{"formula": "Ca₄AsP₁₁", "sg": "P1, no. 1", "case": "+2% biaxial strain in the (100) plane, other dimensions held", "xc": "GGA-PBEsol", "remark": "doubtful", "total (electronic + ionic) dielectric constant": 22.9}
{"formula": "NaLuPo2", "sg": "R-3m", "case": "+0.8% uniaxial strain along [11-20]", "xc": "GGA-PBEsol", "remark": "doubtful", "total (electronic + ionic) dielectric constant": 18.2}
{"formula": "Sn2SiN4", "sg": "P21/m", "xc": "GGA-PBEsol", "remark": "doubtful", "total (electronic + ionic) dielectric constant": 12.7}
{"formula": "Na₂LiSbSeS₃", "sg": "Cm, no. 8", "xc": "GGA-PBEsol", "total (electronic + ionic) dielectric constant": 13.8}